intermediate 1 in the scission of the Si-Ge bond of SiGe (cluster model Si(OH)2F-GeH3) by the OH⁻ anion in an aqueous medium, 3 further explicit waters, etchant at 1 mol/L, associative path; at this point: adduct | ωB97M-V/SMD//B3LYP-D4 | WBI of the Si–Ge bond to the leaving group: 0.83 | IAO atomic charge at the Si centre: 1.60 e | net atomic charge of the leaving Ge from IAO population analysis: 0.08 e